First-principles data

Task: estimate the r2SCAN with spin–orbit coupling result for HgTe (mercury telluride) (Pnma, #62).
Answer: valence-band spin splitting 0.00 meV, spin-splitting parameter α of the valence band 0.00 eV Å, magnitude of the conduction-band spin splitting 0.00 meV and conduction-band spin-splitting coefficient α 0.00 eV Å

Q: What does r2SCAN meta-GGA give for GdPd$_{2}$O$_{4}$ (gadolinium palladium oxide) (I4$_{1}$/a, #88)?
A: The mean Gd spin magnetic moment including the spin polarization it induces is 6.93 Bohr magnetons.

Task: estimate the r2SCAN+rVV10 result for Na$_{3}$LiNp$_{2}$Te$_{6}$ (sodium lithium neptunium telluride) (C2/m, #12).
Answer: volume per atom 31.0 Å^3/atom

Task: estimate the r2SCAN+rVV10 result for Y2ScZrSb4 (P2/m).
Answer: DOS(E$_{F}$) (with SOC) 0.30 per eV per atom